BaSrLi2S2F2 in P4mm | GGA-PBEsol | calculated minimum vertical band gap: 3.454 eV